With mBEEF, we obtain for BaFe2B2O7 [R32] (remark: not the ground state) a theoretical largest energy gap near the Fermi level of 1.842 eV and a theoretical E_LUMO − E_HOMO of 1.842 eV. With DFT-PBEsol, we obtain for the VCoNi2Si5 (010) surface [Imm2] (thickness t = 7.6 Å) a density of states N(E) averaged over approximately EF ± 0.2 eV of 0.432 states/eV per atom. Calculations on Ni9Ag2AuC3 [P-3m1] with DFT-PBEsol yield a volume of 10.8 Å³ per atom. With DFT (r2SCAN), we obtain for the (010) surface of Al5P3As2 [Cm] (5.9 Å film) a conduction band minimum below the vacuum level of 5.02 eV.